the gas-phase dissociative ionization e⁻ + MoCp2(OH)2 → MoCp2(OH)⁺ + OH + 2 e⁻
functional: B2GP-PLYP-D3(BJ)//ωB97X-D3(BJ)
remark: not checked against measurements
thermodynamic threshold (T = 0 K): 8.52 eV

cyclo[CCCHCH(O)CHCH](ads) + O(ads) → cyclo[CCCCHCH(O)CH](ads) + OH(ads) on Mo(110)
functional: optB88-vdW//rev-vdW-DF2
remark: not checked against measurements
reaction energy at infinite separation of the adsorbed species: 1.48 eV

Si(100)-2×1 saturated with one NH$_{2}$ and one H per dimer (NH$_{2}$ groups aligned on one side of the row), band of the rock of NH2 bonded to Si (the higher in wavenumber of 2 such; one mode per cell) at the reacting site after the step N-H* + MoO2Cl2 → N-MoO2Cl* + HCl, 1.2 nm² per periodic cell
functional: rev-vdW-DF2
remark: not checked against measurements; the product may have lower forms
infrared intensity per cell for polarization perpendicular to the surface: 0.1 km/mol

amorphous HfO$_{2}$ surface with an initial OH density of 6.7 nm⁻², after uptake of 0.8 HCl nm⁻², reaction HCl(g) → HCl(surface, split or whole), 1.20 nm² slab cell
functional: RPA@PBEsol//r²SCAN+rVV10
remark: not checked against measurements; a rebuilt layer, which a real surface needn't reach; one patch of a glass that a learned potential made
cumulative average reaction energy up to this coverage, starting from zero: -1.58 eV

GaSb-I, Te$_\text{Sb}$, chemical potentials referenced to the elemental phases
functional: HSE06
remark: an unsure finite-size correction; not checked against measurements
defect formation enthalpy with the Fermi energy at midgap: 0.07 eV
most stable charge state with the Fermi level at midgap: 1 e
defect formation energy at the valence band maximum (q = +1): -0.37 eV

methylated amorphous SiO2 (a model of SiOCH), with 2.8 Si-CH3 and 1.4 OH per nm², reaction O-H* + Ru(EtCp)2 → O-Ru(EtCp)* + EtCpH (Ru(EtCp)2 = bis(ethylcyclopentadienyl)ruthenium) at a full inhibitor layer of (dimethylamino)trimethylsilane (bound by SiMe3(NMe2) + H* → SiC3H9* + C2H7N; 0.7 per nm²), 1.45 nm² cell, gas at 10 Pa
functional: transition-state theory on r²SCAN+rVV10
remark: not checked against measurements; one patch of a glass that a learned potential made; the slab may have a lower form; with estimated vibrations
Arrhenius activation energy of the surface reaction starting from the adsorbed state at 250 °C: 2.37 eV
log10 of the prefactor of the reaction from the adsorbed state in s⁻¹ at 250 °C: 13.2
log10 of the forward rate constant from the adsorbed state (s⁻¹) at 250 °C: -9.7
log10 of the reverse rate constant in s⁻¹ at 250 °C: 7.8
k$_{B}$ T² d ln k$_{des}$/dT for the gaseous product at 250 °C: 1.31 eV
log₁₀ of the Arrhenius prefactor for desorption of the gaseous reaction product, in s⁻¹, at 250 °C: 19.2

single B-for-Ru substitution in the uppermost atomic plane of Ru(10-10)
functional: RPBE on rescaled rev-vdW-DF2 geometries
remark: the same calculation in rev-vdW-DF2 missed its lab check on pure metals
substitutional incorporation energy (B source: gaseous BH$_{3}$ minus 3/2 H$_{2}$, Ru sink: crystalline Ru): -1.00 eV
segregation energy E$_{seg}$ with respect to the same type of site at a depth of 4.6 Å (negative if this site is favoured): -2.09 eV

an N dangling bond (backed by three Ga) near the interface of Si3N4 on the polar faces of GaN, 1.0 Å into the GaN from interface 2, the N face, (000-1), of GaN against Si3N4, total charge 0, reaction: among the atoms of N• + H2, a step that breaks N-Si and forms N-H and Si-N
functional: r²SCAN + transition-state theory with a kT/h prefactor
remark: one path at one site in one model; a more direct path may be much lower; not checked against measurements
base-10 logarithm of the zero-point-corrected forward rate in s⁻¹ at 125 °C: -0.5
base-10 logarithm of the zero-point-corrected forward rate in s⁻¹ at 400 °C: 5.2

β-Si3N4(0001) with 6.0 NH2 and 6.0 NH per nm², O atom (in a molecule with no bond to the surface; bonded to C; accepting an H bond from N) of intact adsorbed acetic acid, coverage 0.67 per nm²
functional: r²SCAN+rVV10
oxygen–carbon bond length: 1.22 Å
d(H···A) of the H-bond accepted from N: 2.17 Å
height z (z = 0 at the top heavy atom of the adsorbate-free surface): 2.3 Å

a Ga dangling bond (backed by two As and one O) near the interface of Al2O3 on cation-terminated In0.5Ga0.5As(001), 0.4 Å into the In0.5Ga0.5As from interface 1, the upper cation-terminated (001) face of In0.5Ga0.5As against Al2O3
functional: HISS
remark: one site in one model; the same calculation in HSE06 failed its lab check on Si and SiC
effective U for charge state 0: 0.17 eV

corundum (Al$_{2}$O$_{3}$), Hg$_\text{Al}$, charge -1, atom: Al with 6 O at 1.91 to 1.92 Å, 3.0 Å from the defect
functional: HSE06 ΔSCF on r²SCAN geometries
remark: such values missed their lab check, which had only other elements
Al 2p core-level shift relative to the perfect crystal: -0.71 eV

wurtzite GaN, Ir$_\text{Ga}$, total magnetic moment 2 μB for q = 0 and 3 μB for q = -1
functional: HISS
remark: such barriers missed their lab check, and real ones can be far lower
classical thermal barrier for electron capture from the 1D configuration-coordinate model, starting charge state 0: 0.09 eV
Marcus barrier height for electron trapping at the defect with charge 0: 0.09 eV
activation barrier for capture of a hole at charge -1, Marcus model: 1.51 eV

SiC (P6$_{3}$mc), Si vacancy at the threading edge (a-type) dislocation, 4H polytype, b = 1/3⟨11-20⟩, line direction [0001], slip plane (1-100), lowest-energy core found, defect spacing 10.1 Å along the line
functional: r2SCAN
remark: not checked against measurements; a neighbour fills the vacancy at the core or in the bulk
(+1/0) transition level above the bulk valence band maximum for the defect at the dislocation core: 0.83 eV
bulk defect level (+2/+1) above E$_{v}$: 0.89 eV
bulk defect level (+1/-1) above E$_{v}$: 1.43 eV
bulk defect level (-1/-2) above E$_{v}$: 2.07 eV
bulk defect level (-2/-3) above E$_{v}$: 2.36 eV

dissociative electron attachment to gas-phase GeFCl yielding Cl⁻ and GeF
functional: ωB97M-V//ωB97X-D3(BJ)
remark: not checked against measurements
thermodynamic threshold (T = 0 K): 0.64 eV

rock salt Al0.67Sc0.33N with Lu on 2.08% of the cation sites, stress-free, one quasi-random Al31Sc16LuN48 cell
functional: LDA
remark: not checked against measurements
unit-cell parameter a: 4.193 Å

amorphous InGaZnO$_{4}$, Zn atom (neighbours O at 1.94, 1.95, 1.95 and 2.26 Å; nearest metal Zn at 3.15 Å; 2.22 Å from the defect) at an O vacancy (charge +2; the missing O was bonded to 2 Ga and 1 Zn; nearest metals Ga at 2.1 Å, Zn at 2.2 Å, Ga at 2.6 Å, Zn at 3.0 Å and In at 3.2 Å)
functional: LAK on r²SCAN geometries
remark: such values missed their lab check; a learned potential made the glass
⁶⁷Zn quadrupole coupling constant (C_Q): 28.2 MHz
asymmetry η$_{Q}$ of the quadrupole coupling tensor: 0.07